Within optB88-vdW//rev-vdW-DF2, the reaction CH$_2$CH* + O* → CH$_2$C* + OH* on the Mo(111) surface (remark: not checked against measurements) is found to have a reaction energy with each species adsorbed separately of 0.18 eV.

the H-transfer step from adsorbed CHCCHCCCHCHO to the Ru(10$\bar{1}$1) surface, CHCCHCCCHCHO* → CHCCHCCCHCO* + H* was studied in optB88-vdW//rev-vdW-DF2 (remark: not checked against measurements), where its reaction energy with each species adsorbed separately equals -0.51 eV.